compound & case & method & remark & principal ¹¹⁹Sn hyperfine coupling constant of smallest magnitude [MHz] & intermediate-magnitude principal value of the ¹¹⁹Sn hyperfine tensor [MHz] & tin-119 hyperfine tensor eigenvalue with the largest absolute value [MHz] \\
\hline
rutile SnO2 & Zn_Sn-Zn_Sn, charge -3, spin 1/2, about Cs symmetry, nucleus: Sn with 6 O at 2.02 to 2.09 Å, 4.84 Å from the atom with the most spin, mean of 2 alike & HSE06 hybrid DFT & the isotropic part lacks core polarization & 5.82 & 8.04 & 8.10 \\
alpha-GaN & Mn_Ga-Sn_Ga, charge +1, spin 2, about C1 symmetry, nucleus: Sn with 4 N at 2.02 to 2.05 Å, part of the defect, 3.27 Å from the atom with the most spin & HSE06 hybrid DFT & the isotropic part lacks core polarization & -30.6 & -31.9 & -36.3 \\
Si-I & Pt_Si-Sn_Si, charge +1, spin 1/2, about Cs symmetry, nucleus: Sn with 3 Si at 2.55 to 2.56 Å and 1 Pt at 2.59 Å, part of the defect, 3.92 Å from the atom with the most spin & HSE06 hybrid DFT & the isotropic part lacks core polarization & 93.5 & 108 & 114 \\